First-principles data

Formula  Space group  Case  Theory  Remark  Result
WSi₂N₄ homobilayer, layers parallel, sliding from AbBcBbA BcCaCcB into AbBcBbA CaAbAaC stacking  -  compressive normal stress of 8 GPa across the layers, letters run bottom to top, capital letters denote anions  optB86b-vdW  not checked against measurements  cell parameter a (kept at the isolated-layer value) 2.908 Å; change in the electrostatic potential rise from the vacuum below to the vacuum above -738.0 mV; magnitude of ΔP_2D/2 on switching (out-of-plane dipole per unit area) 3.267 pC/m; maximum interlayer shear stress 1587 MPa; 2D elastic tensor component C11 of one layer 559.0 N/m; 2D elastic tensor component C12 of one layer 156.9 N/m
bare (001) surface of C54-TiSi₂  -  C atom (bonded to 3 H and N; C-N 1.46 Å; one of 5 alike) of intact adsorbed SiH(NMe2)3, adsorbate coverage of 0.64 per nm²  PBEsol ΔSCF on r2SCAN+rVV10 geometries  not checked against measurements; the thin slab distorts; the surface is metastable, as it has a lower form; the hole is probably overscreened in this small cell  E_B(C 1s) + Φ(adsorbate-free surface) − E_B(C 1s, C bonded to 3 H and N in gas-phase SiH(NMe2)3) -0.93 eV
gaseous MnOF2  -  name: difluorooxomanganese  binary-encounter-Bethe (BEB) theory on G0W0 levels//ωB97X-D3(BJ)  not checked against measurements  total electron-impact ionization cross section at 100 eV 7.04 Å²; total electron-impact ionization cross section at 200 eV 6.57 Å²; total electron-impact ionization cross section at 500 eV 4.44 Å²; total electron-impact ionization cross section at 1000 eV 2.86 Å²
N2 adsorbed on Ru(0001) precovered with 2.5 acac per nm²  -  1.59 nm² cell, acac: acetylacetonate  RPBE//rev-vdW-DF2  the same calculation in rev-vdW-DF2 missed its lab check on clean surfaces; the clean surface's cell may differ in width  shift in adsorption energy vs. the clean surface (positive if weaker) 0.30 eV
HfO2  Pca21  La on Hf's site next to a vacancy of O, charge 0, spin 1/2, on the O site with 3 Hf at a mean 2.10 Å, about C1 symmetry, nucleus: O with 4 Hf at 2.04 to 2.25 Å, 5.47 Å from the atom with the most spin  PBEsol on HSE06 geometries  the electron may be partly the host's own  isotropic ¹⁷O HFCC -8.57 MHz; electron–nuclear dipolar coupling constant T for ¹⁷O (A∥ = A_iso + 2T) -1.52 MHz; nuclear quadrupole coupling constant of ¹⁷O -1.01 MHz; local spin population from Voronoi analysis 0.011 electrons
Zr(NMe2)4 adsorbed on Si(111), with one CH3 on each top Si atom  -  undissociated, 0.87 molecules/nm²  r2SCAN+rVV10  -  surface distortion energy 0.01 eV; molecular deformation energy on adsorption 0.14 eV; ΔE_int of the deformed adsorbate and slab -0.71 eV; nonlocal correlation contribution to the adsorption energy (dispersion) -0.54 eV
α-Al2O3  R-3c  Pt migration by the interstitial mechanism, path: the lowest for long-range travel, charge +2  DFT (r2SCAN)  a change of spin could lower the barrier; a rival form or path lies close; the supercell may bias an open shell's anisotropy; not checked against measurements  strain derivative of the migration barrier for biaxial strain in the (001) plane (tensile positive) 48 meV/%; lowest (signed) strain coefficient of the migration energy among orientations, under uniaxial tension along [100] -32 meV/%; highest change in migration barrier per unit tensile strain over all orientations, uniaxial stress along [100] 72 meV/%
amorphous Ga-Zn oxide (Ga:Zn = 1:1)  -  O atom (neighbours Ga at 1.84 Å (which has 4 O), Zn at 1.90 Å (4 O), Zn at 1.96 Å (4 O)), defect-free, quenched sample 5, 1 eV broadening, energy scale calibrated to ZnO's measured peak  r2SCAN with half a core hole  such values missed their lab check; a learned potential made the glass  O K-edge XANES onset energy at σ = 0.25 Mb 532.01 eV; E_centroid (O K-edge XAS, 528–548 eV) 538.88 eV; O K-edge NEXAFS peak position (1st of 3) 535.8 eV; energy of the 2nd of 3 peaks in the O K-edge XANES 537.5 eV; position of the 3rd of 3 oxygen K-edge X-ray absorption peaks 546.5 eV
adsorbate-free Si₀.₅Ge₀.₅(100)-p(2×2) (buckled dimers)  -  etch step F2(g) → F (on 1 Ge) + F (on 1 Si) (F2 breaking its F-F bond), 1.22 nm² surface cell  RPBE//r2SCAN+rVV10  not checked against measurements; one random arrangement of the alloy  ΔE_rxn from isolated reactants to product -7.17 eV
hydroxylated m-ZrO₂(1̄11) slab with 4.5 bridge-bonded OH per nm² of surface  -  F atom (bonded to Hf; one of 2 alike) of intact adsorbed HfF4, adsorbate coverage of 0.75 per nm²  HSE06 ΔSCF on r2SCAN+rVV10 geometries  not checked against measurements; a bond of the surface opens  F 1s binding energy shift relative to F bonded to Hf in gas-phase HfF₄ -3.07 eV
amorphous In-Ga-Zn-O (In:Ga:Zn = 3:2:1)  -  O atom (neighbours Ga at 1.86 Å (which has 5 O), Ga at 1.90 Å (5 O), In at 2.27 Å (6 O)), quenched sample no. 8, free of defects, convolved with a 1 eV broadening function, energies calibrated on the observed peak of ZnO  r2SCAN with a full core hole  not checked against measurements; a learned potential made the glass  σ_peak (O K-edge absorption, 1st of 3 peaks) 0.92 Mb; O K-edge XANES peak height (absolute cross section, 2nd of 3 peaks) 0.78 Mb; O K-edge absorption cross section at the 3rd of 3 peaks 0.93 Mb
pristine cobalt (0001) substrate  -  surface Co atom (bonded to 9 Co, and to Mo of the adsorbate; 0.1 Å below the adsorbate-free surface's top heavy atom) beside the adsorbed product of the step MoO2Cl2 → MoO2Cl* + Cl*, adsorbate coverage of 1.19 per nm²  RPBE ΔSCF on r2SCAN+rVV10 geometries  its lab check passed, but had no case like this; the product may have lower forms; about the mean of a spin-split line  Co 2p3/2 CLS relative to the substrate component 0.18 eV
rutile germanium dioxide  -  (N_O + N_O) complex, charge +1, spin 1/2, about C1 symmetry, nucleus: O with 3 Ge at 1.85 to 1.93 Å, 2.43 Å from the atom with the most spin  r2SCAN on HSE06 geometries  this charge is never the stable one  nuclear quadrupole coupling constant of ¹⁷O 7.40 MHz; local spin population from Voronoi analysis 0.026 electrons
diffusion of Th along the Ir(111)–TaN(0001) coincidence boundary, with N-terminated WC-type TaN  -  domain-matched at 16:13 surface unit cells, 13.9° twist, TaN carrying strains of 2.7% and 2.7%  RPBE  the same calculation in r2SCAN missed its lab check; an idealized interface  Q ∥ [12̄1] (incl. any defect formation) 3.91 eV
solid Al2(tBu)4(C2H5N2)(NH2) (C2H5N2 has SMILES C=N[N-]C)  -  P21/c molecular crystal with 4 formula units in the primitive unit cell  rev-vdW-DF2  -  average Al–N bond length 1.962 Å; average Al–C bond length 2.018 Å; shortest intermolecular carbon–hydrogen contact distance 2.75 Å; closest approach of hydrogen atoms in different molecules 2.19 Å; closest approach of carbon atoms in different molecules 3.56 Å
gaseous Sn(vinyl)3  -  name: trivinyltin  binary-encounter-Bethe (BEB) theory on G0W0 levels//ωB97X-D3(BJ)  not checked against measurements  total electron-impact ionization cross section at 50 eV 20.1 Å²; total electron-impact ionization cross section at 70 eV 20.6 Å²; total electron-impact ionization cross section at 100 eV 19.5 Å²; total electron-impact ionization cross section at 200 eV 14.9 Å²; total electron-impact ionization cross section at 500 eV 8.51 Å²; total electron-impact ionization cross section at 1000 eV 5.10 Å²
H₂ on Ir(111) with 7.8 preadsorbed Cl atoms per nm²  -  surface cell area 1.03 nm²  optB88-vdW//rev-vdW-DF2  the search may have missed a lower arrangement of the layer; a rough estimate, and no saddle  E_pen through the adlayer (relative to the gas phase) 0.19 eV
decomposition of chemisorbed or physisorbed Hf(NH₃)Cl₄ to surface-bound Hf(NH₃)Cl₃ and Cl on Hf/N-terminated HfN(100)  -  -  RPBE//rev-vdW-DF2  this method puts whole depositions too far uphill  ΔE of reaction with adsorbates at infinite separation 0.49 eV
substitutional Ca on the W site in freestanding 2H-WS₂ monolayer  -  -  hybrid DFT (HSE06)  such values missed their lab check  (0/−) level relative to the valence band maximum 1.10 eV; (0/−) level's depth below the conduction band minimum 1.26 eV; ε(0/-1) vs. vacuum -5.02 eV; (−/2−) level relative to the valence band maximum 2.11 eV; (−/2−) level's depth below the conduction band minimum 0.25 eV; ε(-1/-2) vs. vacuum -4.00 eV
bare Rh(111)  -  band of the symmetric Mo-O stretch of O bonded to Mo and Rh (one mode per cell) at the reacting site before the step MoO2Cl* → MoO2* + Cl* (earlier: MoO2Cl2 dissociates at its bond to Cl), 1.0 nm² cell  rev-vdW-DF2  not checked against measurements  infrared band strength per cell for out-of-plane polarisation 1.1 km/mol
hydroxylated α-cristobalite SiO₂(101) (single silanols, 4.9 OH/nm²)  -  band of the bend of OH bonded to Si (mixed with the wag of CH2 bonded to C and N; the higher in wavenumber of 2 such; one mode per cell) at the reacting site after the step O-H* + SiMe3(NC4H8) → O-SiMe2(NC4H8)* + CH4, cell area 1.6 nm²  r2SCAN+rVV10  such values missed their lab check in r2SCAN+rVV10; the product may have lower forms  band position (harmonic approximation) 1306 cm^-1
an O vacancy near the interface of amorphous La2O3 on amorphous HfO2  -  0.4 Å into the amorphous HfO2 from interface 2, at a site bonded to 3 Hf + 1 La  DFT (r2SCAN)  one site in one model; a metastable level in HSE06; the glass itself may hold the carrier; not converged with the cell's size; the same calculation in HSE06 missed its lab check  (+1/0) charge transition level above the a-La₂O₃ VBM 2.78 eV
zinc oxide  P6₃mc  wurtzite-type, pure shear stress on (0001) along [11̄00] added to a fixed isotropic tension of 2 GPa, cell otherwise relaxed, stress and strain taken from the prestressed state  DFT (PBEsol)  -  shear force per unit deformed area at 21% shear strain 6.80 GPa; shear force per unit deformed area at 24.5% shear strain 7.52 GPa; shear force per unit deformed area at 28% shear strain 8.06 GPa; shear force per unit deformed area at 31.5% shear strain 8.41 GPa; shear force per unit deformed area at 33.3% shear strain 8.44 GPa; shear force per unit deformed area at 35% shear strain 8.42 GPa
reaction H₂* + Br* -> HBr* + H* on molybdenum/silicon-terminated tetragonal MoSi₂(110)  -  -  optB88-vdW//rev-vdW-DF2  the same calculation in rev-vdW-DF2 missed its lab check; the top lies below the separated reactants or products  activation energy E_a (reference: reactants adsorbed separately) 1.39 eV